cadmium silicon phosphide chalcopyrite, Cd-site Ga, 10% Ga-doped by HSE06 -> calculated widest gap near the Fermi level 1.860 eV, calculated gap between filled and empty levels 0.000 eV [measured: undoped CdSiP2 (chalcopyrite, I-42d): band gap = 2.2 eV (298 K)]
monoclinic In₇GaAsSb₇ (Cm, no. 8) by HISS -> calculated widest gap near the Fermi level 0.328 eV, calculated gap between filled and empty levels 0.328 eV
orthorhombic Ca₂MgTe₂S (Immm, no. 71) by TASK -> median energy of the optical transitions 6.842 eV
tetragonal CaLa₄Se₅ (I4/m, no. 87) by HSE06 -> density of states within about 0.4 eV of the Fermi level 0.397 states/eV per atom
hexagonal HfAgZn (P6̄2m, no. 189), (101̄0) slab, 6.7 Å thick by r2SCAN -> calculated band gap 0.00 eV
tetragonal ordered YTe₀.₅Se₀.₅ (P4mm, no. 99), neutral vacant Y site (next to 4 Se and 2 Te), relative to the pure elements, supercell of 32 atoms by PET-OMAD-S (machine-learned potential) (remark: doubtful) -> formation energy 0.95 eV
monoclinic Co₃Rh₂PtNi₂ (Cm, no. 8) by PET-OMat-S (machine-learned potential) -> formation energy 0.02 eV/atom
rhombohedral Ca₄RhAg₃ (R3̄m, no. 166) by BEEF-vdW -> density of states within about 0.4 eV of the Fermi level 0.504 states/eV per atom
Ti3Ir2Pd (P4/mmm), (101) surface, 11.1 Å film by r2SCAN -> density of states within about 0.2 eV of the Fermi level 0.819 states/eV per atom
hexagonal LaNi₄Au (P6̄m2, no. 187), neutral vacant Ni site (6-fold site), relative to the pure elements, supercell of 36 atoms by PET-OMat-S (machine-learned potential) -> formation energy 0.91 eV
rhombohedral MnB₂TiO₆ (R3̄, no. 148), neutral vacant Ti site, 40-atom supercell by PBEsol -> calculated widest gap near the Fermi level 0.478 eV, calculated gap between filled and empty levels 0.000 eV
monoclinic BaAs₃ (C2/m, no. 12) by PBEsol -> formation energy -0.62 eV/atom
La2IrAgZn (P-1) by HSE12 -> density of states within about 0.4 eV of the Fermi level 0.502 states/eV per atom
Fe2Co3Pd3 (P3m1), (11-20) surface, 4.0 Å film by r2SCAN -> density of states within about 0.2 eV of the Fermi level 0.707 states/eV per atom, spin polarisation near the Fermi level -57.28 %, largest spin moment on one atom 3.267 μB
orthorhombic InGaNSb (Pmn2₁, no. 31), (100) slab, 5.7 Å thick by HSE06 -> calculated smallest direct gap 1.455 eV
La3Pt2NiIn3 (P-62m), (10-10) surface, 6.6 Å film by PBEsol+DMFT -> largest lasting moment of a d shell in the paramagnet 0.107 μB, largest instantaneous moment of a d shell 0.979 μB, mass enhancement of the quasiparticles 1.087
AgInS2 (Pmn21) by PBEsol+D3(BJ) -> density of states within about 0.2 eV of the Fermi level 0.070 states/eV per atom
trigonal Ba₃BiAsS₈ (P3m1, no. 156) by HSE06 -> calculated band gap 1.46 eV
tetragonal Ca₂MgPt₄Sn₃ (P4̄m2, no. 115), neutral Sn on the Ca site, 30-atom supercell by HSE06 -> density of states within about 0.4 eV of the Fermi level 0.413 states/eV per atom
cubic Li₄HfTi₃Rh₄Pb₄ (P4̄3m, no. 215) by r2SCAN -> volume 16.3 Å³/atom
monoclinic ordered Sn₀.₃Ge₀.₆Si₀.₁ (Cm, no. 8), Ge-site C (site 2 of 6), 1/18 substitution by TPSS (remark: doubtful: it includes the strain energy of another functional's geometry) -> substitution energy 2.20 eV
Mn2As2O7 (C2/m), (110) surface, 5.2 Å film by HLE17 (remark: not the ground state) -> largest spin moment on one atom 4.642 μB
monoclinic MgCdSSe (Pm, no. 6), (010) slab, 10.4 Å thick by r2SCAN+SOC (remark: doubtful: it includes the strain energy of another functional's geometry) -> surface energy 0.50 J/m2
monoclinic FePd₆Zn₅ (C2/m, no. 12), neutral Pd on the Zn site (next to 2 Fe, 8 Pd and 2 Zn), 24-atom supercell by PBEsol -> mean outward shift of the defect site's first shell of neighbours 0.016 Å, largest shift of a host atom 0.139 Å
orthorhombic La₂Pt₄SnSi₃ (C222, no. 21), Si-site Ga (5-fold site), 1/9 substitution by r2SCAN -> lattice constant a 6.280 Å, lattice constant b 6.186 Å, lattice constant c 10.05 Å, mean distance from the doped site to its 5 nearest neighbours 2.637 Å, change in volume per atom 0.872 %
tetragonal LiNi₂P₂ (I4/mmm, no. 139), Li-site Al, 1/5 substitution by r2SCAN+SOC -> density of states within about 0.4 eV of the Fermi level 0.453 states/eV per atom
tetragonal FePt₄Ni₄ (I4/mmm, no. 139), neutral vacant Pt site, relative to the pure elements, supercell of 27 atoms by MACE-MPA-0 (machine-learned potential) -> formation energy 1.73 eV
tetragonal InGa₆As₇ (I4̄m2, no. 119), As-site Sb (site 4 of 4), 1/35 substitution by PBEsol -> calculated gap between filled and empty levels 0.158 eV
orthorhombic Zr₃Co (Cmcm, no. 63) by HSE06 -> density of states within about 0.4 eV of the Fermi level 0.872 states/eV per atom
tetragonal MgAu₂Bi (P4/mmm, no. 123), neutral vacant Bi site, relative to the pure elements, supercell of 32 atoms by PBEsol (remark: doubtful) -> formation energy 0.69 eV
monoclinic GaTaO₄ (gallium tantalate) (C2/m, no. 12), (001) slab, 19.1 Å thick by r2SCAN -> electron affinity 3.06 eV
Ag3PSe4 (Pmn21), Fe substituting for P, 1 in 4 by DD-RSH-CAM (remark: doubtful: the moment doesn't fit the electron count, so bands are partly filled on this k-mesh) -> calculated widest gap near the Fermi level 1.157 eV, calculated gap between filled and empty levels 0.000 eV, net spin moment of the cell 3.5 μB, largest spin moment on one atom 4.054 μB